First-principles data

With ωB97M-V//r²SCAN+rVV10, we obtain for the reaction Zr(CO)* + CO(g) → Zr(CO)2* at the added Zr atom (originally bonded to 6 F) on β-ZrF<sub>4</sub>(100) slab with one ZrF<sub>4</sub> unit added (1.54 nm² surface cell) (remark: not checked against measurements) a ligand-uptake reaction energy of -0.37 eV.
Calculations on the reaction Hf(C2H5)* + F* + C2H6(g) → Hf(C2H5)2* + HF(g) at a top Hf atom (originally bonded to 6 F) on amorphous HfOF2 (1.39 nm² cell) with r²SCAN+rVV10 (remark: not checked against measurements; a state may be metastable; one site of one small amorphous model) yield a ligand-uptake reaction energy of 2.20 eV.
With rev-vdW-DF2//r²SCAN+rVV10, we obtain for the reaction HfH2* + F* + H2(g) → HfH3* + HF(g) at a top Hf atom (originally bonded to 6 F; already out on the surface, 6.3 Å from its lattice site) on fluorinated (-111) surface of monoclinic HfO<sub>2</sub> with 18.3 F atoms per nm² (restructured surface, 1.31 nm² supercell) (remark: not checked against measurements; includes a rearrangement of the surface; the surface has many rebuilt forms, and lower ones may exist; the surface is metastable, as it has a lower form) a ligand-uptake reaction energy of 1.62 eV.
With ωB97M-V//r²SCAN+rVV10, we obtain for the reaction Zr* + F* + HI(g) → ZrI* + HF(g) at the added Zr atom (originally bonded to 6 F) on β-ZrF<sub>4</sub>(100) slab with one ZrF<sub>4</sub> unit added (1.54 nm² surface cell) (remark: not checked against measurements) a ligand-uptake reaction energy of 0.40 eV.
With r²SCAN+rVV10, we obtain for the reaction Cu* + SMe2(g) → Cu(SMe2)* at a top Cu atom (originally bonded to 4 Cl) on CuCl2(001) (1.67 nm² cell) (remark: not checked against measurements; a lower magnetic state may exist; a state may be metastable) a ligand-uptake reaction energy of -0.29 eV.
With HSE06-D3(BJ)//r²SCAN+rVV10, we obtain for the reaction Sc* + F* + HNMe2(g) → Sc(NMe2)* + HF(g) at a top Sc atom (originally bonded to 6 F) on six-coordinated surface site of ScF<sub>3</sub>(100) (1.62 nm² surface cell) (remark: not checked against measurements) a ligand-uptake reaction energy of 1.16 eV.
Calculations on the reaction Ga* + F* + Hacnac(g) → Ga(acnac)* + HF(g) (acnac = 4-iminopent-2-en-2-olate) at a top Ga atom (originally bonded to 5 F) on GaF<sub>3</sub>(01-12) at its fivefold site (2.01 nm² surface cell) with RPBE//r²SCAN+rVV10 (remark: not checked against measurements) yield a ligand-uptake reaction energy of -0.25 eV.
Calculations on the reaction Al(OCH3)* + F* + CH3OH(g) → Al(OCH3)2* + HF(g) at a top Al atom (originally bonded to 3 N and 3 F) on AlN(0001) with 75 % F coverage relative to top-layer Al (1.33 nm² surface cell) with r²SCAN+rVV10 (remark: not checked against measurements; a state may be metastable; the polar slab has an unscreened field) yield a ligand-uptake reaction energy of -0.03 eV.